Simulation summary

When Cs1 Mo2 O8 V1 in P-3m1 is calculated with r²SCAN+U, the largest atomic moment is 1.47 μB, the magnetisation is 0.00 T and the lead of parallel spins over the best other order is -2 meV per magnetic atom.